LaNbO4 (lanthanum niobium oxide) (I41/a, #88), Ca at the La position, site fraction 1/4 by r²SCAN -> net spin magnetisation per cell 1 μB, maximum local spin moment 0.092 μB
ZrTiO4 (Cm), V substituting for Ti (4-fold site), 25% V by LDA -> net spin magnetisation per cell 1 μB, maximum local spin moment 0.984 μB
Cd3Zn3S5Se (P3m1, #156), neutral Cd-site vacancy (site 2 of 3), supercell of 36 atoms by PBE+D3 (remark: doubtful: the moment doesn't fit the electron count, so bands are partly filled on this k-mesh) -> net spin magnetisation per cell 0.611 μB, maximum local spin moment 0.122 μB
Sc2O2Se (I4/mmm, #139), neutral Sc-site vacancy, supercell of 45 atoms by r²SCAN (remark: doubtful) -> net spin magnetisation per cell 0.310 μB, maximum local spin moment 0.062 μB
TlPF6 (R-3m, #166), Pb at the Tl position, site fraction 1/4 by rev-vdW-DF2 -> net spin magnetisation per cell 1 μB, maximum local spin moment 0.376 μB
hexagonal Na3P (P63/mmc, #194), Se at the P position, site fraction 1/6 by PBE+D3 (remark: doubtful) -> net spin magnetisation per cell 0.001 μB, maximum local spin moment 0.000 μB
anatase TiO2 (I41/amd, #141), N at the O position, site fraction 1/20 by PBE -> net spin magnetisation per cell 1 μB, maximum local spin moment 0.475 μB
Ge3Si3N8 (P-6, #174), C at the N position (next to 3 Si), x_C = 12.5% by LDA (remark: doubtful) -> net spin magnetisation per cell 0.111 μB, maximum local spin moment 0.027 μB
In5Al3P7As (Cm, #8), Pb at the In position (site 1 of 4), x_Pb = 20% by PBEsol (remark: doubtful) -> net spin magnetisation per cell 0.228 μB, maximum local spin moment 0.029 μB
4H-GaSe, Si at the Ga position (site 1 of 4), x_Si = 12.5% by LDA (remark: doubtful) -> net spin magnetisation per cell 0.001 μB, maximum local spin moment 0.000 μB
Mo2S2SeTe (P3m1, #156), As at the Se position (site 1 of 2), site fraction 1/6 by rVV10 (remark: doubtful) -> net spin magnetisation per cell 0.435 μB, maximum local spin moment 0.081 μB
LaYO3 (lanthanum yttrium oxide) (P3m1, #156), neutral La-site vacancy, supercell of 30 atoms by PBEsol -> net spin magnetisation per cell 2.999 μB, maximum local spin moment 0.239 μB
GeSiN2O (P21, #4), B at the Si position, x_B = 16.7% by LAK -> net spin magnetisation per cell 1 μB, maximum local spin moment 0.331 μB
ceria (CeO2) (Fm-3m), N substituting for O, 25% N by PBE -> net spin magnetisation per cell 1 μB
InAlN2 (indium aluminum nitride) (P3m1, #156), C at the N position (next to 4 Al), x_C = 25% by PBEsol (remark: doubtful) -> net spin magnetisation per cell 0.277 μB, maximum local spin moment 0.080 μB
CuPt-ordered In2AsSb, neutral As antisite on the In site (next to 1 As and 3 Sb), supercell of 28 atoms by PBE (remark: doubtful) -> net spin magnetisation per cell 0.385 μB, maximum local spin moment 0.076 μB
KLaO2 (potassium lanthanum oxide) (R-3m, #166), neutral La self-interstitial, supercell of 28 atoms by PBEsol -> net spin magnetisation per cell 1 μB, maximum local spin moment 0.197 μB
wurtzite BP, neutral Cu in an interstitial position, supercell of 36 atoms by PBE+D4 (remark: doubtful) -> net spin magnetisation per cell 0.063 μB, maximum local spin moment 0.009 μB
Mg4ZnO5 (magnesium zinc oxide) (R-3m, #166), Cl at the O position (site 3 of 3), site fraction 1/20 by r²SCAN (remark: doubtful) -> net spin magnetisation per cell 0.125 μB, maximum local spin moment 0.019 μB
AlPb2TaO6 (aluminum lead tantalum oxide) (Pmm2, #25), neutral O-site vacancy (site 2 of 5), supercell of 40 atoms by LAK -> net spin magnetisation per cell 0.001 μB, maximum local spin moment 0.000 μB
Pb2CuTeO6 (I4/m), P substituting for O (1-fold site), 1 in 30 by r2SCAN+rVV10 -> net spin magnetisation per cell 6 μB, maximum local spin moment 0.636 μB
cubic SrTiO3, neutral H in an interstitial position, supercell of 40 atoms by PBE+U -> net spin magnetisation per cell 1 μB, maximum local spin moment 0.422 μB
K6Si2O7 (P21/c, #14), neutral K-site vacancy (site 1 of 3), supercell of 30 atoms by PBEsol -> net spin magnetisation per cell 1 μB, maximum local spin moment 0.116 μB
CeNiAs (cerium nickel arsenide) (P63/mmc, #194), neutral Ce-site vacancy, supercell of 24 atoms by PBE -> net spin magnetisation per cell 3.719 μB, maximum local spin moment 0.495 μB